The initial uptake of tetrakis(dimethylamido)hafnium after the inhibitor 1-hexyne (100 Pa; a layer with a one-molecule gap in each cell wherever it stays) on bare W(110) versus amorphous Si3N4 with 4.3 NH2 and 4.3 NH per nm² (under 10 Pa of precursor) was studied in transition-state theory on r²SCAN+rVV10 (no better than guessing on published processes) (remark: this method missed its lab check on sticking probabilities; first steps on ideal surfaces, not a film's selectivity; one patch of a glass that a learned potential made; the slab has a lower form; this approach missed its lab check on selectivity; uptake on W(110) is rough), where its log10 of the uptake rate on W(110) over that on Si3N4 (150 °C) equals -20.6, its log10 of the uptake rate on W(110) over that on Si3N4 (250 °C) equals -17.0 and its log10 of the uptake rate on W(110) over that on Si3N4 (350 °C) equals -14.4.